Compound  Case  Method  Remark  Result
non-crystalline Al2O3 with 7.2 surface OH groups per square nanometer  bis(cyclopentadienyl)dihydridomolybdenum adsorbed on a full inhibitor layer of aniline (bound by aniline + OH* → C6H6N* + H2O; 4.5 per nm²), less one molecule per cell,, 1.11 nm² periodic slab, gas held at 10 Pa  transition-state theory on optB88-vdW//r2SCAN+rVV10  not checked against measurements; one patch of a glass that a learned potential made; the slab has a lower form; with estimated vibrations  log10(θ) at adsorption-desorption equilibrium for the intact molecule, 250 °C, reactions ignored -6.0
β-phase Si3N4(0001) covered by 6.0 OH and 6.0 NH per nm²  (cyclopentadienyl)trimethoxohafnium adsorbed, 1.50 nm² periodic slab, gas held at 10 Pa  transition-state theory on optB88-vdW//r2SCAN+rVV10  not checked against measurements; the slab has a lower form  log10(θ) at adsorption-desorption equilibrium for the intact molecule, 250 °C, reactions ignored -5.5
non-crystalline SiO2 with 4.1 surface OH groups per square nanometer  HfCl4 adsorbed on a full inhibitor layer of (dimethylamino)trimethylsilane (bound by SiMe3(NMe2) + H* → SiC3H9* + C2H7N; 2.8 per nm²), 1.45 nm² periodic slab, gas held at 10 Pa  transition-state theory on ωB97M-V//r2SCAN+rVV10  not checked against measurements; one patch of a glass that a learned potential made; the slab has a lower form; with estimated vibrations  log10(θ) at adsorption-desorption equilibrium for the intact molecule, 250 °C, reactions ignored -7.5
non-crystalline HfO2 with 6.7 surface OH groups per square nanometer  H2O adsorbed on a full inhibitor layer of methanesulfonic acid (bound by MeSO3H + OH* → CH3SO3* + H2O; 4.2 per nm²), 1.19 nm² periodic slab, gas held at 10 Pa  transition-state theory on HSE06-D3(BJ)//r2SCAN+rVV10  r2SCAN+rVV10 missed its lab check on layers' densities and losses; one patch of a glass that a learned potential made  log10(θ) at adsorption-desorption equilibrium for the intact molecule, 250 °C, reactions ignored -4.6
clean Cu(111)  tetrakis(ethylmethylamido)hafnium adsorbed, 1.48 nm² periodic slab, gas held at 10 Pa  transition-state theory on optB88-vdW//r2SCAN+rVV10  not checked against measurements  log10(θ) at adsorption-desorption equilibrium for the intact molecule, 250 °C, reactions ignored -3.6
clean W(110)  bis(ethylbenzene)molybdenum adsorbed on a full inhibitor layer of acetylacetone (enol) (bound by Hacac → C5H7O2* + ½ H2; 2.7 per nm²), less one molecule per cell,, 1.48 nm² periodic slab, gas held at 10 Pa  transition-state theory on rev-vdW-DF2//r2SCAN+rVV10  not checked against measurements; with estimated vibrations  log10(θ) at adsorption-desorption equilibrium for the intact molecule, 250 °C, reactions ignored -6.3
Ru(0001), with a full layer of H in fcc hollows  bis(ethylcyclopentadienyl)ruthenium adsorbed, 1.01 nm² cell, gas at 10 Pa  transition-state theory on r2SCAN+rVV10  not checked against measurements; another reaction may be faster  log10(θ) at adsorption-desorption equilibrium for the intact molecule, 250 °C, reactions ignored -4.5
bare (100) face of TiN  MoOF4 adsorbed on a full inhibitor layer of bis(dimethylamino)dimethylsilane (bound by SiMe2(NMe2)2 → SiC4H12N* + C2H6N*; 1.1 per nm²), less one molecule per cell,, 1.78 nm² periodic slab, gas held at 10 Pa  transition-state theory on rev-vdW-DF2//r2SCAN+rVV10  not checked against measurements; its electronic state is in doubt; with estimated vibrations  log10(θ) at adsorption-desorption equilibrium for the intact molecule, 400 °C, reactions ignored 0.0